Compound	Space group	System	Theory	Remark	Result
Li1 Na5 Po2 Te1	Imm2, orthorhombic	-	r2SCAN	-	volume 32.3 Å³/atom
Al1 As3 Ga3 N1	Pm, monoclinic	under biaxial strain of +1% in the (001) plane	LDA	without LO-TO splitting	maximum zone-center phonon frequency (no LO-TO splitting) 512 1/cm